Calculated properties

With transition-state theory on r2SCAN+rVV10 (no better than guessing on published processes), we obtain for the initial uptake of tricarbonyl(trimethylenemethane)ruthenium with no inhibitor on bare Ru(0001) versus amorphous SiO2 with 4.1 Si-CH3 per nm² (precursor partial pressure 10 Pa) (remark: this method missed its lab check on sticking probabilities; first steps on ideal surfaces, not a film's selectivity; one patch of a glass that a learned potential made; the slab may have a lower form; this approach missed its lab check on selectivity; uptake on Ru(0001) may be too high; uptake on methylated SiO2 may be too low) a log10 of the uptake rate on Ru(0001) over that on methylated SiO2 (150 °C) of 19.5, a log10 of the uptake rate on Ru(0001) over that on methylated SiO2 (250 °C) of 16.2 and a log10 of the uptake rate on Ru(0001) over that on methylated SiO2 (350 °C) of 13.9.